| crystal | space group | case | method | remark | O 1s XPS chemical shift vs. the equivalent site in the defect-free crystal [eV] | O 1s XPS chemical shift vs. the mean of all oxygen sites in the defect-free crystal [eV] |
|---|---|---|---|---|---|---|
| IGZO | P2/m, monoclinic | nearest-neighbor Al_Zn–Vac_Zn pair, Ga and Zn ordered in rows, charge -1, atom: O with 3 In at 2.09 to 2.10 Å, 2.0 Å from the defect | HSE06 ΔSCF on r2SCAN geometries | such values missed their lab check | -1.17 | -1.41 |